Simulation summary

Task: estimate the r²SCAN+rVV10 result for a CoCu3Ni(110) slab [I4mm] (5.3 Å film).
Answer: electronic density of states near the Fermi level (within about 0.2 eV) 0.730 states/eV per atom, spin polarisation in the vicinity of the Fermi level -57.21 % and maximum local spin moment 2.075 Bohr magnetons

Q: What does HISS+SOC give for HfMoNiTi [P4mm]?
A: The electronic density of states near the Fermi level (within about 0.2 eV) is 0.595 states/eV per atom and the average v_F is 4.652 10⁵ m/s.

Q: What does WC give for a PtRu(110) slab [P4/nmm] (7.6 Å film)?
A: The electronic density of states near the Fermi level (within about 0.2 eV) is 1.191 states/eV per atom.

Task: estimate the LDA result for the (10-10) surface of La2Fe3 [P-3m1] (10.5 Å film).
Answer: electronic density of states near the Fermi level (within about 0.2 eV) 1.159 states/eV per atom, spin polarisation in the vicinity of the Fermi level 6.52 % and maximum local spin moment 1.683 Bohr magnetons

Q: What does GGA-PBEsol give for a Cu2MnRh5(100) slab [I4/mmm] (7.5 Å film)?
A: The electronic density of states near the Fermi level (within about 0.2 eV) is 1.299 states/eV per atom, the spin polarisation in the vicinity of the Fermi level is 26.75 % and the maximum local spin moment is 3.452 Bohr magnetons.

Q: What does HSE give for the (001) surface of Mg5Pt6Al [Immm] (12.4 Å film)?
A: The electronic density of states near the Fermi level (within about 0.2 eV) is 0.346 states/eV per atom.

Q: What does r²SCAN+rVV10 give for a BaLaTe2(11-20) slab [R-3m] (4.6 Å film)?
A: The electronic density of states near the Fermi level (within about 0.2 eV) is 0.947 states/eV per atom.

Q: What does HSE give for the (110) surface of Pt5Au [P4/mmm] (3.9 Å film) (remark: doubtful)?
A: The electronic density of states near the Fermi level (within about 0.2 eV) is 0.817 states/eV per atom.